## InGaZnO4 (amorphous), O atom (bonded to 1 In, 1 Ga and 2 Zn; to 1 Ga and 2 Zn without the defect; 2.83 Å from the defect) at interstitial H (charge -1; as H on metal; nearest metals In at 1.8 Å, Zn at 2.0 Å, In at 2.2 Å, In at 2.7 Å and Zn at 2.8 Å)
r²SCAN results
remark: such values missed their lab check; a learned potential made the glass; usually not the lowest form at this charge
quadrupole coupling C_Q of ¹⁷O: 3.39 MHz
field-gradient asymmetry η: 0.40